Formula; System; Functional; Remark; ⁷¹Ga QCC (C_Q) [MHz]
low-density a-InGaZnO4 model with ρ = 4.75 g·cm⁻³; "Ga atom (bonded to 4 O; 3.53 Å from the defect) at interstitial H (charge +1; as a hydroxyl; nearest metals Ga at 2.5 Å, In at 2.8 Å, In at 2.9 Å, In at 3.0 Å and In at 3.0 Å)"; HSE06 on r²SCAN geometries; "such values missed their lab check; a learned potential made the glass; includes a lasting rearrangement of the glass"; 26.5